DFT results

formula & space group & theory & bulk modulus from hydrostatic compression [GPa] \\
\hline
Cu₈HgCd₁₅In₇BS₃₂ & P1, triclinic & r2SCAN, under hydrostatic pressure & 66 \\
BeAl₂O₄ (beryllium aluminum oxide) & Fd3̄m, cubic & r2SCAN, under hydrostatic pressure & 228 \\
NaSr₄GdYAl(BO₃)₆ & P1, triclinic & r2SCAN, under hydrostatic pressure & 86 \\
Bi₅GaSi₆O₂₁ & C2, monoclinic & r2SCAN, under hydrostatic pressure & 98 \\